the RPA on the volume (on r2SCAN's orbitals) gives PtAg$_{8}$ (No. 139) a RPA atomic volume of 16.65 A^3/atom.

r²SCAN gives skutterudite LaFe$_{4}$As$_{12}$ a volume of 16.9 A^3/atom.

r2SCAN+rVV10 predicts that Al$_{8}$BiAs$_{7}$ (No. 216) has a volume of 23.7 A^3/atom.

r²SCAN predicts that ordered MgTe$_{0.25}$Se$_{0.5}$S$_{0.25}$ (No. 115) has a formation energy of -1.39 eV/atom.

the RPA on formation and cohesion (on r2SCAN's orbitals) gives hafnon (hafnium silicate) an E$_{coh}$ (RPA) of 6.89 eV/atom and a formation energy E$_{f}$ at the RPA level of -3.45 eV/atom. Experimentally, it has a formation enthalpy of -2050.6 kJ/mol (hafnon (zircon structure), 298 K, drop solution calorimetry).

r²SCAN gives Zr$_{5}$Sn$_{3}$ (No. 193) a volume of 22.8 A^3/atom.

the RPA on the spins' coupling (on r2SCAN+U's orbitals) gives MgCoAs$_{2}$O$_{7}$ (No. 5) (remark: too small to rank the orders) a RPA energy difference ΔE = E(AFM) − E(FM) of -1 meV per magnetic atom.

r²SCAN predicts that the (1 0 0) facet of spinel zinc indate (No. 227) has an E$_{surf}$ of 1.15 J m⁻².